{"compound": "NiPdGe₂", "space_group": "#31", "system": "+0.75% biaxial strain in the (001) plane", "method": "r2SCAN meta-GGA", "DOS within ~0.2 eV of E_F [states/eV per atom]": 0.298, "strain energy [meV atom⁻¹]": 0.952, "direction-averaged in-plane stress σ_ip (positive for tension) [GPa]": 1.447}
{"compound": "SnMo₃Te₈", "system": "free-standing 2D crystal, +2.4% biaxial strain in its plane", "method": "PBE+D3(BJ)", "DOS within ~0.2 eV of E_F [states/eV per atom]": 0.489, "strain energy [meV atom⁻¹]": 9.318, "average in-plane stress σ_2D (+ tensile, − compressive) [N/m]": 3.053}
{"compound": "Ni₂SrAs₂", "space_group": "#139", "system": "+3% biaxial strain in the (001) plane, other dimensions held", "method": "RPBE", "DOS within ~0.2 eV of E_F [states/eV per atom]": 0.702, "strain energy [meV atom⁻¹]": 18.24, "direction-averaged in-plane stress σ_ip (positive for tension) [GPa]": 4.558}
{"compound": "Ge₂SbAuTe₅", "space_group": "#156", "system": "-2% biaxial strain in the (0001) plane", "method": "r2SCAN+rVV10", "DOS within ~0.2 eV of E_F [states/eV per atom]": 0.589}
{"compound": "SnNbSr₂O₆", "space_group": "#123", "method": "TPSS", "DOS within ~0.2 eV of E_F [states/eV per atom]": 0.397}
{"compound": "Cu3Al5", "space_group": "Pm", "system": "-2.4% biaxial strain in the (001) plane", "method": "revPBE+D3(BJ)", "DOS within ~0.2 eV of E_F [states/eV per atom]": 0.287}
{"compound": "ReHfS₂Te₂", "space_group": "#156", "method": "PBE+D3(BJ)", "DOS within ~0.2 eV of E_F [states/eV per atom]": 0.763}
{"compound": "InBSb2", "space_group": "R3m", "system": "at 4.5 GPa", "method": "AM05", "DOS within ~0.2 eV of E_F [states/eV per atom]": 0.308, "mean Fermi speed [10⁵ m/s]": 5.772}
{"compound": "Ti2Mo2C3", "space_group": "R3m", "system": "+2% biaxial strain in the (0001) plane", "method": "DFT (PBE)", "DOS within ~0.2 eV of E_F [states/eV per atom]": 0.579, "strain energy [meV atom⁻¹]": 14.57, "direction-averaged in-plane stress σ_ip (positive for tension) [GPa]": 9.622}
{"compound": "Al₄NPAs₂", "space_group": "#111", "method": "DFT (PBEsol)", "remark": "doubtful", "DOS within ~0.2 eV of E_F [states/eV per atom]": 0.033}
{"compound": "B2 AgMg", "space_group": "#221", "method": "SCAN", "DOS within ~0.2 eV of E_F [states/eV per atom]": 0.263, "mean Fermi speed [10⁵ m/s]": 13.35}
{"compound": "Zr₂Hf₃C₂N₃", "space_group": "#8", "system": "-3% biaxial strain in the (100) plane", "method": "LAK", "DOS within ~0.2 eV of E_F [states/eV per atom]": 0.219}
{"compound": "TiBi₂ScO₆", "space_group": "#146", "system": "-3% biaxial strain in the (0001) plane", "method": "DFT (PBE)", "DOS within ~0.2 eV of E_F [states/eV per atom]": 0.599, "direction-averaged in-plane stress σ_ip (positive for tension) [GPa]": -4.364}
{"compound": "WNb", "space_group": "#65", "system": "-1.5% uniaxial strain along [010]", "method": "DFT (PBEsol)", "DOS within ~0.2 eV of E_F [states/eV per atom]": 0.601, "mean Fermi speed [10⁵ m/s]": 7.755, "strain energy [meV atom⁻¹]": 2.658, "uniaxial stress (+ tensile, − compressive) [GPa]": -3.299}
{"compound": "Nb2MnSi6", "space_group": "C222", "system": "+1% biaxial strain in the (001) plane", "method": "DFT (PBE)", "DOS within ~0.2 eV of E_F [states/eV per atom]": 0.259, "near-E_F spin polarization [%]": -47.44, "highest spin moment of any atom [Bohr magnetons]": 1.012, "strain energy [meV atom⁻¹]": 2.771, "direction-averaged in-plane stress σ_ip (positive for tension) [GPa]": 3.377}
{"compound": "TaNbAsP", "space_group": "Imm2", "system": "+1.5% biaxial strain in the (001) plane", "method": "vdW-DF", "remark": "doubtful: the average over energy may be far from the value at the Fermi level itself, and can even change the other way", "DOS within ~0.2 eV of E_F [states/eV per atom]": 0.172}